Simulation summary

amorphous InGaZnO4 (cooled at 270 K/ps), O atom (bonded to 1 In, 1 Ga and 1 Zn; 2.93 Å from the defect) at interstitial H (charge -1; as H on metal; nearest metals Ga at 1.6 Å, Zn at 3.0 Å, In at 3.0 Å, Zn at 3.1 Å and Ga at 3.2 Å)
functional: r²SCAN
remark: not checked against measurements; a learned potential made the glass; usually not the lowest form at this charge; includes a lasting rearrangement of the glass; without the cell's charged background, about 0.2 eV higher per unit of positive charge; with the core hole its sign may differ
O 1s binding energy shift in the initial-state approximation, relative to the O mean in the pristine film: -0.44 eV
defect-induced initial-state shift in the O 1s binding energy of the same atom: -0.10 eV